Computed values

Formula	Space group	Theory	Density of states within about 0.4 eV of the Fermi energy [states/eV per atom]	Spin polarization P close to the Fermi level [%]	Maximum atom-resolved spin moment [μ_B]
Fe₇Co	Im-3m, #229	GGA-PBEsol	0.805	16.30	2.457